According to PET-OMat-S (machine-learned potential), Co4Cr in I4/m has a formation energy per atom of 0.1 eV per atom.